Calculated properties

- rock-salt MgO, N–vacancy defect pair (N<sub>O</sub>–Vac<sub>O</sub>), charge 0, spin 1/2, about C2v symmetry, nucleus: Mg with 5 O at 2.02 to 2.09 Å, with the most spin, mean of 2 alike: PBEsol on HSE06 geometries quadrupole coupling eQVzz/h of ²⁵Mg 5.40 MHz, net spin on the atom (in its Voronoi cell) 0.133 electrons